Ta4Pd [I4/m], at 7.5 GPa | hybrid DFT (HSE06) | DOS within ~0.2 eV of E_F 0.667 states/eV per atom
hexagonal close-packed Ta | DFT (r2SCAN) | DOS within ~0.2 eV of E_F 1.218 states/eV per atom | Fermi-surface average of v_F 5.079 10⁵ m/s | relative energy E_rel (reference: Pm-3n structure) 284.7 meV atom⁻¹